Q: What does DFT-r2SCAN give for a (001) slab of monoclinic Co-Ni-Al compound CoNiAl<sub>2</sub> (space group No. 4) (d<sub>slab</sub> = 4.6 Å)?
A: The electron work function is 4.7 eV.

Q: What does DFT (LDA) give for rhombohedral SnPS<sub>3</sub> (space group No. 148)?
A: The calculated E<sub>g</sub>^dir is 1.482 eV.

Task: estimate the DFT-PBE result for a (010) slab of monoclinic LiPbOI (space group No. 12) (d<sub>slab</sub> = 8.1 Å).
Answer: E<sub>surf</sub> 0.2 J m⁻²

Task: estimate the RPBE result for an antimony-for-zinc substitution (Sb<sub>Zn</sub>) in rhombohedral indium gallium zinc oxide InGaZnO<sub>4</sub> (space group No. 160) (1 out of 4).
Answer: ΔE<sub>sub</sub> 3.1 eV